| Formula | Symmetry | System | Functional | Remark | VBM depth below vacuum [eV] |
|---|---|---|---|---|---|
| rhombohedral CdSnS2 | R3m | 2D slab, 3L | r2SCAN+D3(BJ) | doubtful | 6.5 |